Relaxed structures from a DFT study of a Si vacancy near the interface of ZrO2/SiO2 on Si(001)

They can include metastable forms and reference structures, such as a clean host or a free molecule. Learned potentials proposed many of the starting structures, and made any amorphous part.

A periodic cell (H4O130Si121Zr33, charge -2), relaxed in r2SCAN:
288
Lattice="10.8885 0 0 0 10.8885 0 1.0815 -0.3679 38.1182" pbc="T T T"
O 2.84 2.666 0.164
O 8.303 8.043 0.233
Si 4.019 3.791 0.334
Si 9.44 9.207 0.328
Si 1.98 6.989 0.421
Si 1.574 1.675 0.453
Si 7.177 6.911 0.549
Si 4.078 9.326 0.502
Si 7.485 1.736 0.614
Si 9.152 3.512 0.672
Si 0.216 8.076 1.608
Si 2.79 -0.012 1.686
Si 5.646 2.705 1.711
Si 2.997 5.393 1.768
Si 5.607 8.121 1.816
Si 8.445 10.84 1.772
Si 0.077 2.687 1.907
Si 8.268 5.314 1.866
Si 4.242 1.31 3.052
Si 1.532 4.085 3.134
Si 9.751 6.721 3.067
Si 1.497 9.458 3.079
Si 7.005 9.501 3.123
Si 6.891 4.018 3.238
Si 4.306 6.725 3.2
Si 9.752 1.219 3.26
Si 8.315 2.616 4.532
Si 2.895 2.669 4.456
Si 0.18 5.41 4.515
Si 2.875 8.107 4.475
Si 8.369 8.088 4.45
Si 5.596 10.839 4.468
Si 5.601 5.383 4.617
Si 0.211 10.756 4.579
Si 1.567 1.3 5.867
Si 6.952 1.26 5.894
Si 4.207 4.003 5.904
Si 9.695 4.015 5.861
Si 1.526 6.759 5.882
Si 7.017 6.756 5.889
Si 9.695 9.407 5.895
Si 4.253 9.463 5.854
Si 2.911 -0.057 7.243
Si 11.06 2.648 7.224
Si 5.607 2.652 7.237
Si 5.62 8.102 7.241
Si 2.854 5.382 7.256
Si 8.354 5.376 7.259
Si 11.041 8.062 7.28
Si 8.317 10.755 7.251
Si 4.278 1.296 8.615
Si 9.671 1.279 8.568
Si 1.484 4.037 8.626
Si 6.97 4.01 8.601
Si 4.253 6.727 8.604
Si 1.529 9.453 8.587
Si 9.691 6.709 8.684
Si 6.989 9.388 8.675
Si 2.914 2.706 9.933
Si 11.008 10.781 9.924
Si 5.663 -0.056 9.969
Si 8.334 2.646 9.954
Si 5.62 5.37 9.979
Si 2.893 8.104 9.961
Si 10.983 5.319 10.068
Si 8.292 7.97 10.125
Si 1.533 1.287 11.163
Si 1.506 6.755 11.324
Si 4.318 9.456 11.291
Si 6.957 1.344 11.361
Si 4.306 4.006 11.358
Si 9.499 4.029 11.446
Si 9.647 9.462 11.376
Si 6.933 6.525 11.574
Si 2.962 0.037 12.503
Si 11.022 2.601 12.486
Si 2.972 5.476 12.652
Si 5.644 8.122 12.746
Si 10.993 8.074 12.711
Si 8.291 -0.027 12.758
Si 5.83 2.862 12.785
Si 7.735 4.92 13.454
Si 1.502 4.029 13.719
Si 1.593 9.564 13.81
Si 4.334 1.362 13.93
Si 9.714 1.363 14.03
Si 9.547 6.707 14.023
Si 4.225 6.864 14.168
Si 6.981 9.502 14.211
Si 2.627 2.51 15.048
Si 8.774 3.283 15.069
Si 11.005 5.263 15.106
Si 0.527 0.207 15.218
Si 6.09 5.825 15.22
Si 3.248 8.769 15.27
Si 5.057 10.423 15.27
O 1.594 1.376 15.641
Si 8.246 7.933 15.562
O 10.016 4.103 15.805
O 6.96 6.996 15.988
H 0.982 5.888 16.139
O 7.876 2.741 16.359
O 3.062 3.357 16.376
O 5.529 5.015 16.557
O 11.194 10.29 16.645
H 5.32 -0.06 16.685
O 2.49 8.667 16.766
O 8.933 8.234 17.05
Si 1.3 9.412 17.588
Si 2.622 3.481 17.913
Si 7.864 2.793 17.976
O 10.046 5.997 17.991
O 1.098 4.06 18.07
Si 5.401 4.641 18.106
Si 9.814 7.587 18.24
O 11.254 8.321 18.343
O 6.437 3.433 18.412
O 9.252 3.515 18.47
O 3.843 4.38 18.532
O 2.735 2.027 18.605
Si 10.515 4.557 18.591
O 7.745 1.369 18.742
O 2.017 10.349 18.706
O 5.95 5.714 19.228
Si 2.116 0.858 19.507
O 9.032 7.777 19.686
O 0.611 1.355 19.898
O 6.737 10.121 19.93
Si 7.626 0.592 20.154
O 10.728 4.794 20.184
O 9.189 0.276 20.521
Si 6.389 5.273 20.736
O 2.993 0.652 20.851
Si 10.457 1.083 21.075
O 7.844 4.649 21.062
Zr 6.007 8.853 21.242
Si 9.217 8.054 21.267
O 5.303 4.231 21.394
O 7.08 1.311 21.508
O 6.361 6.713 21.51
O 10.373 9.032 21.649
O 3.271 5.81 21.708
Zr 9.742 4.522 21.799
O 10.069 2.462 21.904
O 4.166 8.283 21.957
O 9.371 6.656 22.133
O 7.854 8.628 22.052
O 2.873 3.207 22.155
Si 3.929 4.414 22.197
O 1.563 7.727 22.204
O 11.161 0.358 22.352
Si 3.034 7.227 22.432
O 5.43 10.329 22.533
Zr 3.17 1.086 22.766
O 11.317 4.864 23.162
Zr 0.72 9.285 23.171
Zr 7.579 6.657 23.342
O 2.621 10.01 23.317
Zr 6.628 0.928 23.447
O 4.934 2 23.567
O 1.646 1.88 23.805
O 3.904 4.615 23.865
O 6.477 5.036 23.897
Zr 10.466 1.601 23.989
O 8.439 2.039 23.997
O 8.872 4.904 23.97
O 3.351 7.228 24.098
O 5.904 7.64 24.115
Zr 4.482 9.253 24.149
Zr 1.886 3.894 24.186
O 11.475 7.892 24.743
O 10.671 -0.22 24.793
Zr 10.434 6.075 24.762
O 8.722 7.489 24.822
O 6.286 10.214 24.863
O 3.76 0.364 25.124
Zr 7.54 3.653 25.103
Zr 5.044 5.972 25.067
O 10.998 3.143 25.3
O 6.609 1.729 25.547
O 1.392 5.526 25.514
Zr 4.551 2.24 25.741
O 2.731 3.094 25.961
O 5.615 4.061 26.048
Zr 2.156 7.36 26.095
O 3.752 8.796 26.079
O 6.713 6.322 26.425
O 3.766 6.06 26.612
O 8.626 9.809 26.567
O 9.799 6.048 26.66
Zr 6.817 -0.169 26.766
Zr 8.315 7.634 26.833
Zr 10.543 10.454 26.869
O 1.507 0.835 26.968
O 8.021 3.782 27.016
O 1.319 9.174 26.973
Zr 3.082 10.511 26.98
O 9.955 1.505 27.111
Zr 0.962 2.784 27.194
O 4.772 0.93 27.423
O 6.497 8.9 27.653
Zr 6.519 4.943 27.993
O 10.004 8.006 28.092
O 1.88 6.89 28.16
O 7.304 1.167 28.258
O 10.418 3.971 28.299
O 2.265 3.797 28.426
Zr 8.924 2.517 28.52
O 4.915 3.732 28.609
Zr 3.381 5.505 28.618
O 8.054 6.221 28.654
Zr 9.992 5.923 28.839
O 5.224 6.45 28.964
O 2.848 9.692 28.979
O 10.644 10.384 28.994
Zr 0.866 8.562 29.102
Zr 5.626 1.893 29.31
O 0.877 1.924 29.515
O 7.317 3.481 29.538
Zr 5.794 8.387 29.505
O 5.433 10.552 29.821
O 3.723 1.535 29.989
Zr 2.35 2.998 30.336
O 11.054 7.013 30.253
O 9.242 1.867 30.434
O 2.863 5.154 30.509
O 7.399 8.241 30.531
Zr 10.897 0.519 30.74
Zr 3.605 10.391 30.665
O 9.567 4.656 30.92
O 0.984 9.413 31.03
O 4.461 8.524 31.072
O 5.862 2.508 31.408
Zr 7.932 3.261 31.557
O 1.963 0.915 31.769
O 1.073 3.707 31.858
Si 7.712 8.436 32.105
O 3.546 3.423 32.207
Si 10.592 4.526 32.151
O 7.083 4.96 32.255
Zr 11.178 7.935 32.322
O 2.428 7.251 32.434
O 9.18 7.894 32.375
O 9.886 0.081 32.453
O 7.452 9.981 32.486
Zr 2.539 5.21 32.638
Si 4.851 2.622 32.684
O 7.838 1.729 32.818
O 11.237 5.863 32.78
O 6.532 7.61 32.943
O 3.187 9.872 32.885
Si 8.416 0.258 33.106
O 4.26 1.147 33.059
Si 2.744 0.517 33.16
O 4.749 5.968 33.151
Zr 4.083 8.001 33.163
O 9.795 3.623 33.28
Si 6.395 5.961 33.286
O 5.437 3.319 34.042
O 11.177 8.731 34.151
O 1.915 0.806 34.482
O 2.434 5.216 34.602
O 8.273 0.068 34.727
O 7.192 5.84 34.704
Si 9.996 3.446 34.937
O 3.412 7.619 35.018
O 11.518 2.893 35.294
O 8.803 2.502 35.447
O 3.489 2.528 35.526
O 9.636 4.911 35.507
O 9.244 7.458 35.452
Si 1.958 1.947 35.649
Si 5.117 2.784 35.572
Si 2.438 6.453 35.648
Si 10.738 8.131 35.583
O 6.211 1.559 35.692
Si 8.476 6.05 35.694
Si 7.824 1.236 35.755
O 11.816 6.974 35.918
O 5.434 3.757 36.843
O 10.786 9.184 36.845
O 1.865 1.228 37.097
O 2.852 5.864 37.103
O 7.841 5.966 37.184
O 8.156 0.763 37.251
H 5.815 9.537 37.413
H 10.704 3.564 37.453
O 4.082 7.827 38.113

A periodic cell (H4O130Si121Zr33, charge -2), relaxed in r2SCAN:
288
Lattice="10.8885 0 0 0 10.8885 0 1.0815 -0.3679 38.1182" pbc="T T T"
O 2.869 2.701 0.138
O 8.334 8.082 0.202
Si 4.046 3.827 0.321
Si 9.47 9.246 0.314
Si 1.607 1.709 0.448
Si 2.012 7.023 0.421
Si 7.211 6.95 0.536
Si 4.112 9.355 0.471
Si 7.518 1.772 0.609
Si 9.19 3.549 0.648
Si 0.251 8.121 1.591
Si 2.833 0.023 1.658
Si 5.681 2.749 1.695
Si 8.485 -0.009 1.762
Si 3.036 5.431 1.76
Si 8.316 5.358 1.836
Si 5.644 8.164 1.794
Si 0.115 2.733 1.891
Si 4.279 1.347 3.029
Si 9.793 6.765 3.049
Si 1.57 4.125 3.122
Si 1.54 9.502 3.054
Si 7.042 9.541 3.105
Si 9.793 1.265 3.241
Si 6.939 4.071 3.206
Si 4.353 6.766 3.18
Si 5.636 -0.005 4.445
Si 2.938 2.706 4.436
Si 8.414 8.133 4.431
Si 2.923 8.154 4.444
Si 8.358 2.672 4.501
Si 0.223 5.458 4.496
Si 5.658 5.428 4.59
Si 0.262 10.806 4.55
Si 9.74 4.063 5.84
Si 1.581 6.808 5.849
Si 4.295 9.504 5.831
Si 1.613 1.34 5.853
Si 6.989 1.326 5.853
Si 4.268 4.042 5.866
Si 7.069 6.799 5.869
Si 9.743 9.466 5.861
Si 2.96 -0.016 7.228
Si 8.364 -0.049 7.194
Si 0.224 2.702 7.202
Si 5.642 2.688 7.22
Si 2.93 5.432 7.204
Si 8.398 5.414 7.243
Si 0.213 8.124 7.231
Si 5.675 8.15 7.212
Si 9.712 1.342 8.543
Si 4.316 1.332 8.615
Si 6.999 4.046 8.586
Si 1.591 4.074 8.571
Si 4.318 6.76 8.576
Si 9.757 6.776 8.619
Si 1.578 9.495 8.571
Si 7.034 9.492 8.601
Si 11.056 -0.039 9.888
Si 2.976 2.75 9.949
Si 8.343 2.669 9.946
Si 2.969 8.142 9.925
Si 5.711 -0.012 9.964
Si 5.646 5.388 9.98
Si 11.126 5.407 9.952
Si 8.364 8.107 9.994
Si 1.55 1.343 11.169
Si 9.696 4.078 11.255
Si 1.618 6.784 11.297
Si 4.371 9.475 11.288
Si 9.698 9.542 11.328
Si 6.975 1.368 11.404
Si 4.38 3.999 11.431
Si 7.044 6.677 11.374
Si 2.98 0.053 12.482
Si 11.006 2.617 12.521
Si 11.129 8.19 12.599
Si 2.983 5.446 12.695
Si 5.708 8.086 12.712
Si 8.335 -0.01 12.777
Si 8.324 5.246 12.778
Si 5.875 2.824 12.923
Si 1.452 4.033 13.791
Si 1.63 9.616 13.81
Si 4.308 1.333 13.943
Si 9.709 6.857 13.863
Si 9.544 1.551 14.081
Si 4.412 6.707 14.149
Si 6.989 9.472 14.198
Si 8.095 3.661 15.027
Si 2.61 2.504 15.084
Si 10.802 5.238 15.076
Si 0.444 0.275 15.209
Si 3.294 8.679 15.244
Si 5.057 10.38 15.26
Si 6.246 5.412 15.399
Si 8.257 7.848 15.462
O 1.544 1.399 15.678
O 9.532 4.336 15.662
O 7.134 6.733 15.846
H 0.708 5.81 16.192
O 7.7 2.691 16.396
O 3.065 3.333 16.43
O 11.17 10.269 16.605
H 5.327 -0.122 16.68
O 2.474 8.625 16.721
O 5.346 5.181 16.782
O 8.933 8.154 16.964
Si 1.274 9.371 17.528
Si 2.552 3.431 17.945
Si 7.758 2.783 17.99
O 1.01 3.987 18.048
O 9.987 5.958 18.06
Si 9.779 7.556 18.203
Si 5.276 4.638 18.267
O 11.224 8.279 18.287
O 6.37 3.466 18.52
O 9.176 3.48 18.467
O 2.653 1.965 18.615
Si 10.444 4.5 18.599
O 3.726 4.311 18.678
O 1.977 10.282 18.687
O 7.653 1.365 18.785
O 5.817 5.715 19.384
Si 2.045 0.783 19.494
O 8.996 7.801 19.657
O 11.427 1.265 19.902
O 6.666 10.106 19.97
Si 7.552 0.583 20.182
O 10.697 4.704 20.198
O 9.107 0.249 20.575
Si 6.351 5.233 20.835
O 2.917 0.596 20.856
Si 10.4 1.037 21.096
O 7.815 4.614 21.117
Si 9.192 8.035 21.244
Zr 5.98 8.816 21.269
O 7.009 1.303 21.54
O 5.295 4.165 21.497
O 6.338 6.678 21.606
O 10.365 8.991 21.642
O 3.264 5.772 21.742
Zr 9.722 4.491 21.814
O 10.043 2.424 21.933
O 4.143 8.252 21.996
O 9.338 6.632 22.115
O 7.837 8.611 22.054
O 2.834 3.173 22.188
Si 3.899 4.371 22.243
O 1.543 7.682 22.236
O 11.115 0.316 22.376
Si 3.016 7.188 22.461
O 5.387 10.305 22.565
Zr 3.123 1.043 22.753
O 11.297 4.838 23.188
Zr 0.689 9.245 23.182
O 2.591 9.977 23.346
Zr 7.579 6.641 23.372
Zr 6.587 0.91 23.465
O 4.875 1.958 23.601
O 1.621 1.834 23.825
O 3.871 4.576 23.909
O 6.466 5.015 23.927
Zr 10.439 1.564 24.007
O 8.412 2.014 24.02
O 8.858 4.893 24.002
O 3.339 7.193 24.128
Zr 1.852 3.853 24.208
O 5.892 7.623 24.161
Zr 4.464 9.217 24.172
Zr 10.426 6.046 24.794
O 8.726 7.479 24.849
O 11.466 7.86 24.767
O 10.643 10.631 24.814
O 6.263 10.194 24.884
Zr 7.529 3.634 25.123
Zr 5.031 5.943 25.087
O 3.736 0.325 25.169
O 10.981 3.107 25.322
O 1.379 5.489 25.544
O 6.584 1.708 25.563
Zr 4.538 2.217 25.763
O 2.715 3.048 25.979
O 5.598 4.026 26.066
Zr 2.145 7.328 26.115
O 3.733 8.769 26.104
O 6.707 6.29 26.447
O 3.758 6.033 26.634
O 8.607 9.787 26.589
O 9.784 6.02 26.688
Zr 6.815 -0.191 26.78
Zr 8.304 7.608 26.856
Zr 10.53 10.424 26.888
O 1.488 0.801 26.986
O 8.008 3.76 27.035
O 1.307 9.146 26.992
Zr 3.061 10.479 27.004
O 9.938 1.474 27.13
Zr 0.95 2.753 27.222
O 4.734 0.924 27.44
O 6.47 8.887 27.66
Zr 6.511 4.924 28.02
O 9.992 7.987 28.108
O 1.872 6.868 28.178
O 7.279 1.15 28.271
O 10.406 3.945 28.314
O 2.257 3.777 28.44
Zr 8.911 2.494 28.535
O 4.909 3.704 28.624
Zr 3.371 5.485 28.638
O 8.043 6.202 28.678
Zr 9.981 5.898 28.865
O 5.217 6.428 28.983
O 2.842 9.668 28.996
O 10.632 10.361 29.012
Zr 0.858 8.541 29.119
Zr 5.614 1.877 29.34
O 0.875 1.902 29.521
Zr 5.782 8.373 29.521
O 7.313 3.467 29.554
O 5.42 10.538 29.832
O 3.714 1.519 30.012
O 11.05 6.994 30.264
O 9.239 1.855 30.446
Zr 2.341 2.983 30.355
O 2.855 5.135 30.524
O 7.397 8.243 30.534
Zr 3.593 10.374 30.684
Zr 10.893 0.502 30.756
O 9.568 4.652 30.918
O 0.986 9.398 31.04
O 4.452 8.509 31.08
O 5.857 2.497 31.417
Zr 7.931 3.253 31.575
O 1.955 0.903 31.783
O 1.065 3.692 31.869
Si 7.712 8.429 32.109
O 3.54 3.409 32.22
Si 10.588 4.519 32.155
O 7.079 4.955 32.251
Zr 11.18 7.922 32.336
O 2.429 7.236 32.443
O 9.179 7.885 32.374
O 9.881 0.073 32.464
O 7.45 9.972 32.498
Si 4.847 2.61 32.694
Zr 2.536 5.198 32.659
O 7.83 1.718 32.822
O 11.235 5.851 32.789
O 6.527 7.602 32.939
O 3.184 9.861 32.891
Si 8.411 0.249 33.12
O 4.26 1.133 33.063
Si 2.742 0.506 33.173
O 4.749 5.957 33.163
Zr 4.084 7.989 33.177
O 9.778 3.62 33.275
Si 6.396 5.953 33.29
O 5.449 3.314 34.038
O 11.189 8.738 34.145
O 1.92 0.801 34.495
O 2.432 5.219 34.617
O 8.27 0.068 34.739
O 7.206 5.841 34.698
Si 9.995 3.449 34.937
O 3.413 7.622 35.023
O 11.521 2.895 35.272
O 8.799 2.51 35.441
O 9.255 7.472 35.434
O 3.494 2.542 35.509
O 9.646 4.92 35.494
Si 1.964 1.958 35.648
Si 5.123 2.795 35.575
Si 10.747 8.148 35.583
O 6.211 1.565 35.701
Si 8.49 6.063 35.689
Si 2.438 6.46 35.662
Si 7.825 1.243 35.765
O 11.817 6.984 35.919
O 5.45 3.789 36.821
O 10.808 9.217 36.824
O 1.88 1.252 37.099
O 2.862 5.881 37.112
O 7.86 5.992 37.177
O 8.172 0.778 37.256
H 10.74 3.588 37.424
H 5.844 9.556 37.373
O 4.117 7.851 38.086

A periodic cell (H4O130Si121Zr33, charge -2), relaxed in r2SCAN:
288
Lattice="10.8885 0 0 0 10.8885 0 1.0815 -0.3679 38.1182" pbc="T T T"
O 2.894 2.689 0.151
O 8.363 8.068 0.218
Si 4.07 3.817 0.328
Si 9.495 9.235 0.323
Si 2.038 7.015 0.424
Si 1.631 1.697 0.456
Si 7.239 6.936 0.549
Si 4.141 9.345 0.485
Si 7.542 1.762 0.613
Si 9.217 3.537 0.658
Si 0.28 8.113 1.601
Si 2.862 0.014 1.672
Si 5.708 2.742 1.704
Si 3.061 5.423 1.766
Si 5.673 8.153 1.809
Si 8.508 10.87 1.769
Si 0.142 2.722 1.903
Si 8.35 5.344 1.852
Si 4.311 1.338 3.042
Si 1.599 4.117 3.131
Si 9.83 6.752 3.063
Si 1.57 9.49 3.067
Si 7.073 9.53 3.119
Si 6.967 4.058 3.219
Si 4.379 6.756 3.191
Si 9.818 1.253 3.251
Si 2.971 2.703 4.444
Si 8.444 8.119 4.44
Si 5.669 -0.015 4.463
Si 8.384 2.657 4.517
Si 0.267 5.453 4.519
Si 2.954 8.144 4.463
Si 5.689 5.421 4.6
Si 0.286 10.793 4.559
Si 1.639 1.336 5.848
Si 9.759 4.064 5.845
Si 7.027 1.303 5.882
Si 4.304 4.034 5.879
Si 1.636 6.795 5.888
Si 7.094 6.793 5.885
Si 9.778 9.441 5.871
Si 4.33 9.492 5.85
Si 2.984 -0.02 7.225
Si 0.245 2.698 7.187
Si 5.685 2.692 7.232
Si 5.708 8.141 7.244
Si 8.395 10.791 7.22
Si 3.012 5.433 7.253
Si 8.424 5.416 7.26
Si 0.239 8.102 7.253
Si 9.745 1.321 8.522
Si 1.595 4.087 8.546
Si 4.348 1.331 8.6
Si 7.029 4.054 8.614
Si 1.613 9.484 8.57
Si 4.431 6.741 8.669
Si 9.764 6.78 8.653
Si 7.089 9.426 8.662
Si 5.729 -0.033 9.945
Si 11.084 -0.045 9.877
Si 2.966 2.749 9.892
Si 8.416 2.68 9.916
Si 2.995 8.129 9.931
Si 11.109 5.372 9.957
Si 5.85 5.435 10.14
Si 8.356 8.001 10.131
Si 1.585 1.339 11.14
Si 7.029 1.363 11.334
Si 4.306 4.095 11.311
Si 9.606 4.147 11.283
Si 1.565 6.814 11.272
Si 4.437 9.429 11.28
Si 9.704 9.543 11.298
Si 7.411 6.425 11.94
Si 11.024 2.667 12.438
Si 3.001 0.024 12.453
Si 11.063 8.18 12.625
Si 8.312 -0.034 12.747
Si 5.654 2.748 12.691
Si 2.953 5.522 12.653
Si 5.778 8.064 12.748
Si 9.33 6.875 13.584
Si 1.426 4.114 13.728
Si 6.966 4.416 13.709
Si 1.594 9.646 13.794
Si 4.22 1.365 13.961
Si 9.701 1.409 13.973
Si 4.195 6.955 14.131
Si 6.921 9.548 14.23
Si 10.633 5.331 14.791
Si 8.555 3.18 15.032
Si 2.54 2.589 15.072
Si 0.486 0.265 15.196
Si 5.823 5.764 15.303
Si 3.211 8.823 15.258
Si 5.007 10.471 15.3
Si 8.163 7.882 15.428
O 9.698 4.224 15.612
O 1.514 1.452 15.666
H 11.274 6.221 15.803
O 7.001 6.792 15.815
O 7.856 2.525 16.386
O 3.055 3.361 16.421
O 11.153 10.311 16.606
H 5.279 -0.011 16.713
O 5.201 5.271 16.742
O 2.435 8.669 16.741
O 8.894 8.109 16.917
Si 1.232 9.404 17.551
Si 2.55 3.436 17.944
Si 7.788 2.768 17.975
O 1.021 4.023 18.02
O 10.002 5.959 18.007
Si 5.261 4.663 18.206
Si 9.744 7.548 18.173
O 6.373 3.493 18.29
O 11.168 8.307 18.271
O 9.186 3.495 18.431
O 2.629 1.964 18.596
Si 10.456 4.517 18.585
O 3.739 4.292 18.676
O 1.929 10.299 18.719
O 7.612 1.408 18.83
O 5.847 5.682 19.344
Si 2.031 0.804 19.52
O 8.962 7.779 19.628
O 11.421 1.305 19.926
O 6.652 10.116 19.968
Si 7.541 0.584 20.207
O 10.689 4.713 20.18
O 9.106 0.252 20.544
Si 6.357 5.233 20.818
O 2.916 0.617 20.867
Si 10.379 1.047 21.104
O 7.815 4.596 21.078
Si 9.184 8.03 21.216
Zr 5.973 8.827 21.281
O 5.294 4.172 21.477
O 7.02 1.296 21.569
O 6.345 6.681 21.575
O 10.375 8.973 21.591
O 3.265 5.773 21.735
Zr 9.718 4.496 21.812
O 10.021 2.432 21.936
O 4.132 8.254 21.972
O 7.843 8.619 22.039
O 9.322 6.628 22.088
O 2.844 3.173 22.191
Si 3.906 4.375 22.242
O 1.537 7.675 22.227
O 11.063 0.305 22.383
Si 3.012 7.189 22.453
O 5.379 10.311 22.57
Zr 3.141 1.045 22.779
O 11.296 4.84 23.176
Zr 0.675 9.238 23.165
O 2.571 9.974 23.333
Zr 7.577 6.653 23.368
Zr 6.591 0.902 23.498
O 4.894 1.976 23.606
O 1.607 1.832 23.808
O 3.873 4.586 23.905
O 6.464 5.026 23.916
Zr 10.43 1.56 24.021
O 8.408 2.015 24.032
O 8.855 4.896 23.985
O 3.336 7.201 24.119
O 5.888 7.632 24.135
Zr 1.851 3.851 24.201
Zr 4.446 9.225 24.175
Zr 10.424 6.041 24.793
O 8.726 7.481 24.84
O 11.46 7.857 24.755
O 10.642 10.626 24.818
O 6.256 10.187 24.896
O 3.73 0.331 25.141
Zr 7.519 3.637 25.118
Zr 5.031 5.953 25.082
O 10.978 3.116 25.317
O 1.381 5.492 25.535
O 6.583 1.707 25.578
Zr 4.531 2.22 25.765
O 2.704 3.054 25.975
O 5.596 4.038 26.06
Zr 2.139 7.331 26.111
O 3.732 8.768 26.103
O 6.707 6.296 26.437
O 3.755 6.039 26.629
O 8.601 9.791 26.592
O 9.785 6.024 26.685
Zr 6.792 -0.195 26.796
Zr 8.302 7.617 26.854
Zr 10.522 10.425 26.89
O 1.485 0.806 26.985
O 8.009 3.764 27.027
O 1.301 9.147 26.988
Zr 3.058 10.484 26.997
O 9.938 1.48 27.125
Zr 0.949 2.758 27.219
O 4.747 0.906 27.438
O 6.482 8.868 27.668
Zr 6.51 4.925 28.012
O 9.991 7.992 28.106
O 1.866 6.867 28.174
O 7.288 1.148 28.279
O 10.406 3.95 28.313
O 2.259 3.778 28.439
Zr 8.91 2.497 28.532
O 4.908 3.705 28.62
Zr 3.37 5.487 28.633
O 8.041 6.207 28.672
Zr 9.98 5.903 28.862
O 5.219 6.425 28.98
O 2.836 9.67 28.991
O 10.633 10.364 29.016
Zr 0.858 8.544 29.117
Zr 5.618 1.877 29.333
O 0.881 1.905 29.524
Zr 5.794 8.363 29.527
O 7.315 3.473 29.551
O 5.425 10.527 29.828
O 3.72 1.514 30.008
O 11.048 6.999 30.265
O 9.244 1.859 30.444
Zr 2.351 2.983 30.353
O 2.862 5.137 30.524
O 7.406 8.235 30.545
Zr 3.597 10.368 30.677
Zr 10.899 0.505 30.756
O 9.574 4.65 30.925
O 0.993 9.399 31.041
O 4.455 8.502 31.079
O 5.865 2.497 31.416
Zr 7.937 3.253 31.572
O 1.965 0.902 31.785
O 1.076 3.692 31.869
Si 7.721 8.43 32.119
O 3.551 3.41 32.221
Si 10.598 4.517 32.158
O 7.092 4.955 32.262
Zr 11.189 7.922 32.337
O 2.438 7.235 32.447
O 9.19 7.889 32.388
O 9.89 0.076 32.466
O 7.458 9.974 32.501
Si 4.858 2.61 32.696
Zr 2.545 5.197 32.658
O 7.839 1.721 32.827
O 11.245 5.85 32.79
O 3.196 9.86 32.891
O 6.538 7.603 32.953
Si 8.42 0.252 33.121
O 4.271 1.135 33.069
Si 2.755 0.505 33.173
O 4.762 5.957 33.169
Zr 4.095 7.988 33.177
O 9.796 3.616 33.283
Si 6.409 5.953 33.3
O 5.46 3.312 34.042
O 11.204 8.731 34.153
O 1.937 0.797 34.5
O 2.445 5.216 34.619
O 8.284 0.068 34.741
O 7.219 5.84 34.71
Si 10.014 3.445 34.942
O 3.426 7.621 35.026
O 11.538 2.889 35.284
O 9.271 7.467 35.448
O 3.511 2.538 35.521
O 8.818 2.506 35.451
O 9.663 4.916 35.502
Si 5.14 2.791 35.579
Si 10.764 8.141 35.59
O 6.229 1.563 35.707
Si 1.982 1.951 35.655
Si 8.507 6.057 35.698
Si 2.454 6.456 35.663
Si 7.843 1.24 35.77
O 11.833 6.977 35.929
O 5.469 3.782 36.83
O 10.827 9.209 36.834
O 1.902 1.244 37.108
O 2.885 5.878 37.114
O 7.884 5.981 37.191
O 8.19 0.773 37.261
H 10.77 3.582 37.436
H 5.875 9.55 37.391
O 4.147 7.843 38.097
